crystal; space group; method; result
ThRaBr6; No. 2; r2SCAN+rVV10; "calculated density 5.97 g/cm^3; formation energy ΔEcp relative to the most competing phases -6 meV/atom; crystal binding energy relative to isolated atoms 4.30 eV/atom"
Sr2FeSnO5; Ima2; r2SCAN+U; calculated density 5.45 g/cm^3